DFT results

TiW3 (Ama2) by DFT-PBEsol → E_f 0.1 eV per atom
ordered MgS₀.₂₅Se₀.₅Te₀.₂₅ (Amm2) by PBE+D3(BJ) (remark: doubtful: it includes the strain energy of another functional's geometry) → E_f -1.2 eV per atom